[HSE06] ordered In0.5Al0.5P0.375As0.625 in Cm, #8, neutral antisite arsenic on the aluminum sublattice (As_Al) (next to 2 As and 2 P), 32-atom host supercell, chemical potentials taken from the elemental phases (remark: doubtful: it includes the strain energy of another functional's geometry): defect formation enthalpy ΔH_f = 2.77 eV
[r²SCAN+SOC] Sc4PSe2S in P2/m, #10, chlorine replacing sulfur (Cl_S), 1 in every 4 substituted: N(E) within ~0.4 eV of E_F = 0.471 states/eV per atom
[DD-RSH-CAM+SOC] As2S5 in Fdd2, #43: calculated maximum bandgap in the neighbourhood of the Fermi energy = 3.925 eV, calculated E_LUMO − E_HOMO = 3.925 eV [experiment: As2S5 (amorphous): optical gap 2.2 eV (optical absorption edge)]
[vdW-DF2] NbVSb4 in Cm, #8, (010) surface plane, 7.2 Å slab: N(E) within ~0.2 eV of E_F = 0.636 states/eV per atom